## Ni2Sr5 (C2/c, #15)
r²SCAN results
Bader volume averaged over Sr sites: 29.2 Å3
Bader volume averaged over Ni sites: 52.1 Å3

## YBa2HO3 (P4/nmm, #129)
r²SCAN results
Bader volume averaged over Ba sites: 26.9 Å3
Bader volume averaged over Y sites: 12.4 Å3
Bader volume averaged over O sites: 16.4 Å3
Bader volume averaged over H sites: 17.2 Å3

## LaB3O6 (P21/c, #14)
r²SCAN results
Bader volume averaged over La sites: 17.9 Å3
Bader volume averaged over B sites: 1.1 Å3
Bader volume averaged over O sites: 11.6 Å3

## Pd2LaSrP2 (P63/mmc, #194)
r²SCAN results
Bader volume averaged over Sr sites: 18.4 Å3
Bader volume averaged over La sites: 20.9 Å3
Bader volume averaged over Pd sites: 22.0 Å3
Bader volume averaged over P sites: 23.2 Å3

## OsRuEuP2 (I-4m2, #119)
r²SCAN results
Bader volume averaged over Eu sites: 18.9 Å3
Bader volume averaged over Ru sites: 16.2 Å3
Bader volume averaged over Os sites: 18.3 Å3
Bader volume averaged over P sites: 17.2 Å3

## ZnIr2Co (R3m, #160)
r²SCAN results
Bader volume averaged over Co sites: 10.2 Å3
Bader volume averaged over Ir sites: 16.2 Å3
Bader volume averaged over Zn sites: 10.8 Å3

## Rh2Zr2La (I4/mmm, #139)
r²SCAN results
Bader volume averaged over La sites: 24.3 Å3
Bader volume averaged over Zr sites: 16.3 Å3
Bader volume averaged over Rh sites: 28.3 Å3

## BaBi4Cu3O12 (Im-3)
r²SCAN+U results
Bader volume averaged over Ba sites: 21.1 Å3
Bader volume averaged over Bi sites: 15.0 Å3
Bader volume averaged over Cu sites: 11.2 Å3
Bader volume averaged over O sites: 13.0 Å3

## CuNi2Ti (I4/mmm, #139)
r²SCAN results
Bader volume averaged over Ti sites: 9.1 Å3
Bader volume averaged over Ni sites: 12.8 Å3
Bader volume averaged over Cu sites: 12.2 Å3

## In2LiNaI4 (P2/m, #10)
r²SCAN+rVV10 results
Bader volume averaged over Na sites: 10.0 Å3
Bader volume averaged over Li sites: 4.6 Å3
Bader volume averaged over In sites: 31.9 Å3
Bader volume averaged over I sites: 50.8 Å3

## SnZnTi (Amm2, #38)
r²SCAN results
Bader volume averaged over Ti sites: 12.5 Å3
Bader volume averaged over Zn sites: 16.5 Å3
Bader volume averaged over Sn sites: 24.1 Å3

## C12H5Cl5 (P-1, #2)
r²SCAN+rVV10 results
Bader volume averaged over C sites: 9.9 Å3
Bader volume averaged over H sites: 6.3 Å3
Bader volume averaged over Cl sites: 29.5 Å3

## Zr3Ni4Ge2 (P-62m)
r²SCAN results
Bader volume averaged over Zr sites: 13.8 Å3
Bader volume averaged over Ni sites: 14.0 Å3
Bader volume averaged over Ge sites: 19.7 Å3

## Ac2Pb2O7 (Fd-3m, #227)
r²SCAN results
Bader volume averaged over Pb sites: 14.6 Å3
Bader volume averaged over Ac sites: 21.5 Å3
Bader volume averaged over O sites: 14.9 Å3

## PtSrF6 (P-31c, #163)
r²SCAN results
Bader volume averaged over Sr sites: 17.9 Å3
Bader volume averaged over Pt sites: 12.2 Å3
Bader volume averaged over F sites: 15.7 Å3

## Y2PtGa8 (P4/mmm)
r²SCAN results
Bader volume averaged over Y sites: 15.1 Å3
Bader volume averaged over Pt sites: 23.0 Å3
Bader volume averaged over Ga sites: 19.0 Å3

## CoFe3Cr2P6O24 (R3, #146)
r²SCAN+U results
Bader volume averaged over Co sites: 7.7 Å3
Bader volume averaged over Fe sites: 7.5 Å3
Bader volume averaged over Cr sites: 8.8 Å3
Bader volume averaged over P sites: 2.8 Å3
Bader volume averaged over O sites: 14.7 Å3

## PbLuCuSe2S (Cmcm)
r²SCAN results
Bader volume averaged over Pb sites: 24.0 Å3
Bader volume averaged over Lu sites: 13.9 Å3
Bader volume averaged over Cu sites: 13.4 Å3
Bader volume averaged over Se sites: 29.5 Å3
Bader volume averaged over S sites: 24.3 Å3

## IrRhNb2Ge2 (Pm, #6)
r²SCAN results
Bader volume averaged over Nb sites: 14.3 Å3
Bader volume averaged over Rh sites: 19.8 Å3
Bader volume averaged over Ir sites: 22.5 Å3
Bader volume averaged over Ge sites: 17.6 Å3

## Sn4Au3AgCa2 (P-4m2, #115)
r²SCAN results
Bader volume averaged over Ca sites: 15.9 Å3
Bader volume averaged over Ag sites: 22.4 Å3
Bader volume averaged over Au sites: 29.2 Å3
Bader volume averaged over Sn sites: 25.0 Å3

## Ag16Sr6N (Im-3m, #229)
r²SCAN results
Bader volume averaged over Sr sites: 19.6 Å3
Bader volume averaged over Ag sites: 22.9 Å3
Bader volume averaged over N sites: 22.6 Å3

## Y4SeS5 (Immm, #71)
r²SCAN+rVV10 results
Bader volume averaged over Y sites: 14.8 Å3
Bader volume averaged over Se sites: 31.1 Å3
Bader volume averaged over S sites: 31.0 Å3

## C36H16F10O2 (P-1, #2)
r²SCAN+rVV10 results
Bader volume averaged over C sites: 9.4 Å3
Bader volume averaged over H sites: 6.1 Å3
Bader volume averaged over O sites: 18.4 Å3
Bader volume averaged over F sites: 14.8 Å3

## Cu2AlBS4 (I-4)
r²SCAN results
Bader volume averaged over Cu sites: 13.4 Å3
Bader volume averaged over Al sites: 5.2 Å3
Bader volume averaged over B sites: 3.9 Å3
Bader volume averaged over S sites: 23.3 Å3